Computed values

| Formula | Case | Functional | Remark | Reaction energy of the ligand's uptake [eV] |
|---|---|---|---|---|
| clean wurtzite ZnO(10-10) surface | reaction ZnCl2* + CO(g) → ZnCl2(CO)* at a top Zn atom (originally bonded to 3 O), 1.34 nm^2 surface supercell | r2SCAN+rVV10 | not checked against measurements; a state may be metastable | -0.27 |